amorphous In-Zn-O with In:Zn = 5:1, In atom (with a share of the trapped electrons; neighbours O at 2.11, 2.18 and 2.20 Å; nearest metal Zn at 2.90 Å; 1.57 Å from the defect) at an O vacancy (charge 0; the missing O was bonded to 2 In and 2 Zn; nearest metals In at 1.6 Å, Zn at 1.9 Å, In at 2.2 Å, Zn at 2.7 Å and In at 3.8 Å) by r2SCAN ΔSCF (remark: not checked against measurements; a learned potential made the glass; it may ionize in a larger cell) → In 3d XPS binding energy shift vs. the mean over In atoms in the defect-free film -0.17 eV